Simulation summary

Formula & Space group & System & Theory & Remark & Result \\
\hline
triclinic TiNb$_{4}$WC$_{4}$ & P-1, no. 2 & Mg-on-Ti substitution (MgTi), 1-in-4 replacement & r2SCAN+SOC & - & DOS within ~0.4 eV of E$_{F}$ 0.354 states/eV per atom \\
orthorhombic CsRb$_{3}$Ir$_{2}$Cl$_{2}$Br$_{10}$ & Pmm2, no. 25 & - & LDA & - & calculated E$_{gap}$ 0.0 eV \\
trigonal SrNi$_{2}$F$_{6}$ (11-20) surface & P-31m, no. 162 & 10.4 Å thick & PBEsol & - & max. atomic spin moment m$_{s}$ 1.673 μ_B \\
(11$\bar{2}$0) barium nickelate surface & P6$_3$mc, No. 186 & d$_{slab}$ = 5.6 Å & PBEsol+DMFT & - & calculated E$_{gap}$ 1.6 eV \\
tetragonal MnPd$_{4}$ (001) surface & I4/m, no. 87 & 5.9 Å thick & PBEsol+SOC & not the ground state & DOS within ~0.2 eV of E$_{F}$ 1.054 states/eV per atom; max. atomic spin moment m$_{s}$ 4.016 μ_B; largest single-atom μ$_{orb}$ (magnitude) 0.028 μ_B \\
rhombohedral In$_{4}$BiSb$_{3}$S$_{8}$ & R-3m, no. 166 & - & PBEsol & doubtful: the cell and its end members may not have kept one structure & enthalpy of mixing ΔH$_{mix}$ from the R-3m end members InBiS$_{2}$ and InSbS$_{2}$ -0.530 meV atom⁻¹ \\
tetragonal MnAl (manganese aluminum) & I4$_{1}$/amd, no. 141 & - & PET-OMat-S (machine-learned potential) & - & atomic volume 13 Å³ per atom \\
Ruddlesden-Popper strontium orthotitanate & - & Te-on-Ti substitution (TeTi), 1-in-5 replacement & DD-r2SCANH & - & calculated occupied-unoccupied gap 2.427 eV \\
trigonal LaNiO$_{6}$At & P312, no. 149 & Ba-on-La substitution (BaLa), 1-in-6 replacement & PBEsol & - & calculated largest energy gap near the Fermi level 0.376 eV; calculated occupied-unoccupied gap 0.000 eV \\
rhombohedral Ag$_{2}$TcBr$_{6}$ & R-3, no. 148 & - & optB88-vdW & - & calculated E$_{gap}$ 0.0 eV \\
monoclinic AcCN$_{2}$F & P2$_{1}$/m, no. 11 & - & r2SCAN+SOC & - & electron effective mass m* 0.92 m0 \\
tetragonal U$_{2}$Ni$_{2}$In (100) surface & P4/mbm, no. 127 & 3.7 Å thick & LDA & - & net spin moment 0.6 μ_B/atom \\